Computed values

With HSE06 (relaxed in HSE06) + transition-state theory with r2SCAN prefactors, we obtain for an O vacancy in amorphous In-Ga oxide (In:Ga = 1:1) (180-atom sample no. 1) (remark: a learned potential made the glass; not checked against measurements; the highest saddle's energy is only estimated) a log10(D [cm²/s]) (q = +2, T = 100 °C) of -20.5, a log10(D [cm²/s]) (q = +2, T = 200 °C) of -16.5, a log10(D [cm²/s]) (q = +2, T = 300 °C) of -14.0 and a log10(D [cm²/s]) (q = +2, T = 400 °C) of -12.2. Calculations on interstitial H in amorphous In-Ga-Zn oxide (In:Ga:Zn = 4:1:1) (174-atom sample no. 6) with HSE06 + transition-state theory with r2SCAN prefactors (remark: a learned potential made the glass; the activation energy is too high, to judge by measurements) yield a log10(D [cm²/s]) (q = +1, T = 100 °C) of -22.2, a log10(D [cm²/s]) (q = +1, T = 200 °C) of -17.5, a log10(D [cm²/s]) (q = +1, T = 300 °C) of -14.4 and a log10(D [cm²/s]) (q = +1, T = 400 °C) of -12.3. Calculations on interstitial H in a non-crystalline In-Ga-Zn mixed oxide (In:Ga:Zn = 2:2:1 by moles of metal) (averaged across samples) with HISS + transition-state theory with r2SCAN prefactors (remark: a learned potential made the glass; the activation energy is too high, to judge by measurements) yield a log10 D_eff [cm²/s] (T = 100 °C, E_F = CBM, trapping at q = -1) of -20.4, a log10 D_eff [cm²/s] (T = 200 °C, E_F = CBM, trapping at q = -1) of -16.3, a log10 D_eff [cm²/s] (T = 300 °C, E_F = CBM, trapping at q = -1) of -13.7 and a log10 D_eff [cm²/s] (T = 400 °C, E_F = CBM, trapping at q = -1) of -11.8. With HISS + transition-state theory with r2SCAN prefactors, we obtain for interstitial H in amorphous Ga2O3 (180-atom sample no. 4) (remark: a learned potential made the glass; the activation energy is too high, to judge by measurements) a log10(D [cm²/s]) (q = +1, T = 100 °C) of -20.2, a log10(D [cm²/s]) (q = +1, T = 200 °C) of -16.2, a log10(D [cm²/s]) (q = +1, T = 300 °C) of -13.6 and a log10(D [cm²/s]) (q = +1, T = 400 °C) of -11.7. With r2SCAN + transition-state theory, we obtain for an O vacancy in amorphous In-Ga-Zn oxide (In:Ga:Zn = 1:3:2) (168-atom sample no. 3) (remark: a learned potential made the glass; not checked against measurements) a log10(D [cm²/s]) (q = +2, T = 100 °C) of -20.1, a log10(D [cm²/s]) (q = +2, T = 200 °C) of -16.2, a log10(D [cm²/s]) (q = +2, T = 300 °C) of -13.8 and a log10(D [cm²/s]) (q = +2, T = 400 °C) of -12.1. With DD-PBE0 + transition-state theory with r2SCAN prefactors, we obtain for oxygen vacancy in amorphous gallium–zinc oxide (Ga:Zn atomic ratio 1:1) (162-atom model no. 7) (remark: a learned potential made the glass; not checked against measurements) a log10 D_eff [cm²/s] (T = 100 °C, E_F = CBM, trapping at q = 0) of -42.5, a log10 D_eff [cm²/s] (T = 200 °C, E_F = CBM, trapping at q = 0) of -33.6, a log10 D_eff [cm²/s] (T = 300 °C, E_F = CBM, trapping at q = 0) of -27.8 and a log10 D_eff [cm²/s] (T = 400 °C, E_F = CBM, trapping at q = 0) of -23.7. Calculations on interstitial H in a non-crystalline In-Ga-Zn mixed oxide (In:Ga:Zn = 1:1:2 by moles of metal) (averaged across samples) with HISS + transition-state theory with r2SCAN prefactors (remark: a learned potential made the glass; the activation energy is too high, to judge by measurements) yield a log10 D_eff [cm²/s] (T = 100 °C, E_F = CBM, trapping at q = -1) of -19.0, a log10 D_eff [cm²/s] (T = 200 °C, E_F = CBM, trapping at q = -1) of -15.3, a log10 D_eff [cm²/s] (T = 300 °C, E_F = CBM, trapping at q = -1) of -12.9 and a log10 D_eff [cm²/s] (T = 400 °C, E_F = CBM, trapping at q = -1) of -11.2. With r2SCAN + transition-state theory, we obtain for interstitial H in a non-crystalline In-Ga-Zn mixed oxide (In:Ga:Zn = 5:1:3 by moles of metal) (averaged across samples) (remark: a learned potential made the glass; the activation energy is too high, to judge by measurements) a log10 D_eff [cm²/s] (T = 100 °C, E_F = CBM, trapping at q = -1) of -19.4, a log10 D_eff [cm²/s] (T = 200 °C, E_F = CBM, trapping at q = -1) of -15.6, a log10 D_eff [cm²/s] (T = 300 °C, E_F = CBM, trapping at q = -1) of -13.1 and a log10 D_eff [cm²/s] (T = 400 °C, E_F = CBM, trapping at q = -1) of -11.3. With r2SCAN + transition-state theory, we obtain for an O vacancy in amorphous InGaZnO4 (cooled at 270 K/ps) (168-atom sample no. 8) (remark: a learned potential made the glass; not checked against measurements; corrected for the glass's own relaxation) a log10 D_eff [cm²/s] (T = 100 °C, E_F = CBM, trapping at q = 0) of -18.8, a log10 D_eff [cm²/s] (T = 200 °C, E_F = CBM, trapping at q = 0) of -15.2, a log10 D_eff [cm²/s] (T = 300 °C, E_F = CBM, trapping at q = 0) of -12.9 and a log10 D_eff [cm²/s] (T = 400 °C, E_F = CBM, trapping at q = 0) of -11.3. With HSE06 + transition-state theory with r2SCAN prefactors, we obtain for H at an interstitial site in amorphous In-Ga oxide (In:Ga = 1:5 at. ratio) (180-atom model no. 4) (remark: a learned potential made the glass; the activation energy is too high, to judge by measurements) a log10(D [cm²/s]) (q = +1, T = 100 °C) of -19.3, a log10(D [cm²/s]) (q = +1, T = 200 °C) of -15.5, a log10(D [cm²/s]) (q = +1, T = 300 °C) of -13.0 and a log10(D [cm²/s]) (q = +1, T = 400 °C) of -11.2. Calculations on interstitial H in a non-crystalline In-Ga-Zn mixed oxide (In:Ga:Zn = 1:2:1 by moles of metal) (171-atom model no. 6) with r2SCAN + transition-state theory (remark: a learned potential made the glass; the activation energy is too high, to judge by measurements) yield a log10(D [cm²/s]) (q = +1, T = 100 °C) of -17.8, a log10(D [cm²/s]) (q = +1, T = 200 °C) of -14.4, a log10(D [cm²/s]) (q = +1, T = 300 °C) of -12.2 and a log10(D [cm²/s]) (q = +1, T = 400 °C) of -10.6. With DD-PBE0 + transition-state theory with r2SCAN prefactors, we obtain for V_O in a-In-Ga-Zn-O (In:Ga:Zn = 10:1:1) (averaged across samples) (remark: a learned potential made the glass; not checked against measurements) a log10 D_eff [cm²/s] (T = 100 °C, E_F = CBM, trapping at q = 0) of -18.9, a log10 D_eff [cm²/s] (T = 200 °C, E_F = CBM, trapping at q = 0) of -15.3, a log10 D_eff [cm²/s] (T = 300 °C, E_F = CBM, trapping at q = 0) of -13.0 and a log10 D_eff [cm²/s] (T = 400 °C, E_F = CBM, trapping at q = 0) of -11.3. With HSE06 + transition-state theory with r2SCAN prefactors, we obtain for oxygen vacancy in amorphous gallium–zinc oxide (Ga:Zn atomic ratio 1:5) (150-atom model no. 6) (remark: a learned potential made the glass; not checked against measurements; corrected for the glass's own relaxation) a log10 D_eff [cm²/s] (T = 100 °C, E_F = CBM, trapping at q = 0) of -18.7, a log10 D_eff [cm²/s] (T = 200 °C, E_F = CBM, trapping at q = 0) of -15.1, a log10 D_eff [cm²/s] (T = 300 °C, E_F = CBM, trapping at q = 0) of -12.7 and a log10 D_eff [cm²/s] (T = 400 °C, E_F = CBM, trapping at q = 0) of -11.1. With HSE06 (relaxed in HSE06) + transition-state theory with r2SCAN prefactors, we obtain for interstitial H in a non-crystalline In-Ga-Zn mixed oxide (In:Ga:Zn = 3:1:1 by moles of metal) (168-atom model no. 1) (remark: a learned potential made the glass; the activation energy is too high, to judge by measurements) a log10(D [cm²/s]) (q = +1, T = 100 °C) of -18.1, a log10(D [cm²/s]) (q = +1, T = 200 °C) of -14.6, a log10(D [cm²/s]) (q = +1, T = 300 °C) of -12.2 and a log10(D [cm²/s]) (q = +1, T = 400 °C) of -10.6. With HSE06 (relaxed in HSE06) + transition-state theory with r2SCAN prefactors, we obtain for V_O in a-In-Ga-Zn-O (In:Ga:Zn = 2:1:3) (averaged across samples) (remark: a learned potential made the glass; not checked against measurements) a log10(D [cm²/s]) (q = +2, T = 100 °C) of -20.0, a log10(D [cm²/s]) (q = +2, T = 200 °C) of -16.0, a log10(D [cm²/s]) (q = +2, T = 300 °C) of -13.5 and a log10(D [cm²/s]) (q = +2, T = 400 °C) of -11.7. With HSE06 + transition-state theory with r2SCAN prefactors, we obtain for oxygen vacancy in amorphous indium–gallium oxide (In:Ga atomic ratio 3:1) (180-atom model no. 4) (remark: a learned potential made the glass; not checked against measurements; the highest saddle's energy is only estimated; corrected for the glass's own relaxation; a lower path may be missing) a log10(D [cm²/s]) (q = +2, T = 100 °C) of -16.9, a log10(D [cm²/s]) (q = +2, T = 200 °C) of -13.7, a log10(D [cm²/s]) (q = +2, T = 300 °C) of -11.7 and a log10(D [cm²/s]) (q = +2, T = 400 °C) of -10.3. With r2SCAN + transition-state theory, we obtain for interstitial H in a non-crystalline In-Ga-Zn mixed oxide (In:Ga:Zn = 1:3:6 by moles of metal) (154-atom model no. 8) (remark: a learned potential made the glass; the activation energy is too high, to judge by measurements) a log10(D [cm²/s]) (q = +1, T = 100 °C) of -17.2, a log10(D [cm²/s]) (q = +1, T = 200 °C) of -13.8, a log10(D [cm²/s]) (q = +1, T = 300 °C) of -11.5 and a log10(D [cm²/s]) (q = +1, T = 400 °C) of -10.0. With HISS + transition-state theory with r2SCAN prefactors, we obtain for interstitial H in amorphous In-Ga oxide (In:Ga = 1:2) (180-atom sample no. 4) (remark: a learned potential made the glass; the activation energy is too high, to judge by measurements) a log10(D [cm²/s]) (q = +1, T = 100 °C) of -23.4, a log10(D [cm²/s]) (q = +1, T = 200 °C) of -18.8, a log10(D [cm²/s]) (q = +1, T = 300 °C) of -15.9 and a log10(D [cm²/s]) (q = +1, T = 400 °C) of -13.8. With HISS + transition-state theory with r2SCAN prefactors, we obtain for H at an interstitial site in amorphous Ga-Zn oxide (Ga:Zn = 5:1 at. ratio) (174-atom model no. 2) (remark: a learned potential made the glass; the activation energy is too high, to judge by measurements) a log10 D_eff [cm²/s] (T = 100 °C, E_F = CBM, trapping at q = -1) of -25.2, a log10 D_eff [cm²/s] (T = 200 °C, E_F = CBM, trapping at q = -1) of -20.2, a log10 D_eff [cm²/s] (T = 300 °C, E_F = CBM, trapping at q = -1) of -17.0 and a log10 D_eff [cm²/s] (T = 400 °C, E_F = CBM, trapping at q = -1) of -14.7. With HSE06 + transition-state theory with r2SCAN prefactors, we obtain for V_O in a-In-Ga-Zn-O (In:Ga:Zn = 2:1:1) (171-atom model no. 6) (remark: a learned potential made the glass; not checked against measurements) a log10(D [cm²/s]) (q = +2, T = 100 °C) of -17.4, a log10(D [cm²/s]) (q = +2, T = 200 °C) of -14.3, a log10(D [cm²/s]) (q = +2, T = 300 °C) of -12.2 and a log10(D [cm²/s]) (q = +2, T = 400 °C) of -10.8. Calculations on oxygen vacancy in amorphous indium–zinc oxide (In:Zn atomic ratio 1:3) (153-atom model no. 2) with r2SCAN + transition-state theory (remark: a learned potential made the glass; not checked against measurements) yield a log10(D [cm²/s]) (q = +2, T = 100 °C) of -18.9, a log10(D [cm²/s]) (q = +2, T = 200 °C) of -14.9, a log10(D [cm²/s]) (q = +2, T = 300 °C) of -12.3 and a log10(D [cm²/s]) (q = +2, T = 400 °C) of -10.5. With HISS + transition-state theory with r2SCAN prefactors, we obtain for oxygen vacancy in amorphous indium–zinc oxide (In:Zn atomic ratio 2:1) (168-atom model no. 6) (remark: a learned potential made the glass; not checked against measurements) a log10(D [cm²/s]) (q = +2, T = 100 °C) of -15.2, a log10(D [cm²/s]) (q = +2, T = 200 °C) of -12.3, a log10(D [cm²/s]) (q = +2, T = 300 °C) of -10.4 and a log10(D [cm²/s]) (q = +2, T = 400 °C) of -9.1. Calculations on interstitial H in a non-crystalline In-Ga-Zn mixed oxide (In:Ga:Zn = 1:4:1 by moles of metal) (174-atom model no. 5) with HSE06 (relaxed in HSE06) + transition-state theory with r2SCAN prefactors (remark: a learned potential made the glass; the activation energy is too high, to judge by measurements) yield a log10(D [cm²/s]) (q = +1, T = 100 °C) of -21.7, a log10(D [cm²/s]) (q = +1, T = 200 °C) of -17.2, a log10(D [cm²/s]) (q = +1, T = 300 °C) of -14.3 and a log10(D [cm²/s]) (q = +1, T = 400 °C) of -12.3. Calculations on interstitial H in a non-crystalline In-Sn-Zn mixed oxide (In:Sn:Zn = 3:1:2 by moles of metal) (145-atom model no. 1) with HISS + transition-state theory with r2SCAN prefactors (remark: a learned potential made the glass; the activation energy is too high, to judge by measurements) yield a log10(D [cm²/s]) (q = +1, T = 100 °C) of -17.7, a log10(D [cm²/s]) (q = +1, T = 200 °C) of -14.4, a log10(D [cm²/s]) (q = +1, T = 300 °C) of -12.3 and a log10(D [cm²/s]) (q = +1, T = 400 °C) of -10.8. Calculations on interstitial H in amorphous In-Ga-Zn oxide (In:Ga:Zn = 2:3:1) (174-atom sample no. 3) with HSE06 (relaxed in HSE06) + transition-state theory with r2SCAN prefactors (remark: a learned potential made the glass; the activation energy is too high, to judge by measurements) yield a log10(D [cm²/s]) (q = +1, T = 100 °C) of -16.9, a log10(D [cm²/s]) (q = +1, T = 200 °C) of -13.8, a log10(D [cm²/s]) (q = +1, T = 300 °C) of -11.7 and a log10(D [cm²/s]) (q = +1, T = 400 °C) of -10.2. With DD-PBE0 + transition-state theory with r2SCAN prefactors, we obtain for oxygen vacancy in amorphous gallium–zinc oxide (Ga:Zn atomic ratio 2:1) (168-atom model no. 6) (remark: a learned potential made the glass; not checked against measurements; the highest saddle's energy is only estimated) a log10(D [cm²/s]) (q = +2, T = 100 °C) of -17.9, a log10(D [cm²/s]) (q = +2, T = 200 °C) of -14.5, a log10(D [cm²/s]) (q = +2, T = 300 °C) of -12.3 and a log10(D [cm²/s]) (q = +2, T = 400 °C) of -10.7. Calculations on H at an interstitial site in amorphous In-Ga oxide (In:Ga = 2:1 at. ratio) (averaged across samples) with HISS + transition-state theory with r2SCAN prefactors (remark: a learned potential made the glass; the activation energy is too high, to judge by measurements) yield a log10 D_eff [cm²/s] (T = 100 °C, E_F = CBM, trapping at q = -1) of -20.0, a log10 D_eff [cm²/s] (T = 200 °C, E_F = CBM, trapping at q = -1) of -15.9, a log10 D_eff [cm²/s] (T = 300 °C, E_F = CBM, trapping at q = -1) of -13.3 and a log10 D_eff [cm²/s] (T = 400 °C, E_F = CBM, trapping at q = -1) of -11.5. Calculations on interstitial H in a non-crystalline In-Ga-Zn mixed oxide (In:Ga:Zn = 4:2:3 by moles of metal) (averaged across samples) with HSE06 + transition-state theory with r2SCAN prefactors (remark: a learned potential made the glass; the activation energy is too high, to judge by measurements) yield a log10 D_eff [cm²/s] (T = 100 °C, E_F = CBM, trapping at q = -1) of -20.1, a log10 D_eff [cm²/s] (T = 200 °C, E_F = CBM, trapping at q = -1) of -16.0, a log10 D_eff [cm²/s] (T = 300 °C, E_F = CBM, trapping at q = -1) of -13.3 and a log10 D_eff [cm²/s] (T = 400 °C, E_F = CBM, trapping at q = -1) of -11.4. With DD-PBE0 + transition-state theory with r2SCAN prefactors, we obtain for interstitial H in amorphous In-Ga-Zn oxide (In:Ga:Zn = 5:1:6) (162-atom sample no. 5) (remark: a learned potential made the glass; the activation energy is too high, to judge by measurements) a log10(D [cm²/s]) (q = +1, T = 100 °C) of -15.7, a log10(D [cm²/s]) (q = +1, T = 200 °C) of -12.7, a log10(D [cm²/s]) (q = +1, T = 300 °C) of -10.7 and a log10(D [cm²/s]) (q = +1, T = 400 °C) of -9.4. With HISS + transition-state theory with r2SCAN prefactors, we obtain for V_O in a-In-Ga-Zn-O (In:Ga:Zn = 1:1:4) (156-atom model no. 1) (remark: a learned potential made the glass; not checked against measurements) a log10 D_eff [cm²/s] (T = 100 °C, E_F = CBM, trapping at q = 0) of -31.1, a log10 D_eff [cm²/s] (T = 200 °C, E_F = CBM, trapping at q = 0) of -24.7, a log10 D_eff [cm²/s] (T = 300 °C, E_F = CBM, trapping at q = 0) of -20.4 and a log10 D_eff [cm²/s] (T = 400 °C, E_F = CBM, trapping at q = 0) of -17.4. Calculations on V_O in a-In-Ga-Zn-O (In:Ga:Zn = 3:2:1) (174-atom model no. 2) with HSE06 + transition-state theory with r2SCAN prefactors (remark: a learned potential made the glass; not checked against measurements; the highest saddle's energy is only estimated; corrected for the glass's own relaxation) yield a log10(D [cm²/s]) (q = +2, T = 100 °C) of -19.8, a log10(D [cm²/s]) (q = +2, T = 200 °C) of -15.8, a log10(D [cm²/s]) (q = +2, T = 300 °C) of -13.2 and a log10(D [cm²/s]) (q = +2, T = 400 °C) of -11.4. With DD-PBE0 + transition-state theory with r2SCAN prefactors, we obtain for oxygen vacancy in amorphous indium–zinc oxide (In:Zn atomic ratio 1:2) (156-atom model no. 7) (remark: a learned potential made the glass; not checked against measurements; the highest saddle's energy is only estimated) a log10(D [cm²/s]) (q = +2, T = 100 °C) of -17.0, a log10(D [cm²/s]) (q = +2, T = 200 °C) of -13.7, a log10(D [cm²/s]) (q = +2, T = 300 °C) of -11.6 and a log10(D [cm²/s]) (q = +2, T = 400 °C) of -10.1.